Simulation summary

[ωB97X-D3(BJ)] gaseous SiCl2(OH2)⁺, doublet, cation of: aquadichlorosilicon: zero-point energy = 0.778 eV, lowest harmonic frequency = 105 cm^-1, highest vibrational frequency in the harmonic approximation = 3796 cm^-1
[PBEsol] anatase-structured TiO2–SnO2 ordered as a (100) superlattice, 1 and 1 cation planes in turn, stress-free, space group Pmma, the ideal anatase cell's axes, single domain at 0 K and fixed strain (remark: the same calculation in r2SCAN+rVV10 missed its lab check): mean out-of-plane relative permittivity over a field sweep of ±1 MV cm⁻¹ = 66.4, out-of-plane polarisation induced by a field of 1 MV/cm = 5.79 μC cm⁻², W_st (1 MV/cm, E ⊥ layers) = 2.71 J/cm³
[ωB97M-V without VV10//ωB97X-D3(BJ)] gaseous SnMe3I, name: iodotrimethyltin (remark: not checked against measurements): mean electronic polarisability at zero frequency = 17.1 Å^3
[transition-state theory on rev-vdW-DF2//r2SCAN+rVV10] pristine (100) surface of TiN, HfCl4 adsorbed on a full inhibitor layer of bis(dimethylamino)dimethylsilane (bound by SiMe2(NMe2)2 → SiC4H12N* + C2H6N*; 1.1 per nm²), 1.78 nm² cell (remark: not checked against measurements; its electronic state is in doubt; with estimated vibrations): Arrhenius activation energy for molecular desorption (250 °C) = 2.48 eV, lg(k_des/s⁻¹), molecular desorption, T = 150 °C = -11.5, lg(k_des/s⁻¹), molecular desorption, T = 250 °C = -5.9, lg(k_des/s⁻¹), molecular desorption, T = 350 °C = -2.1